Calculated properties

Sn2S2SeTe (P1)
functional: vdW-DF3-opt1
volume: 25.6 A^3/atom

Cs3RbN6I2 (P4)
functional: DFT (LDA)
volume: 26.5 A^3/atom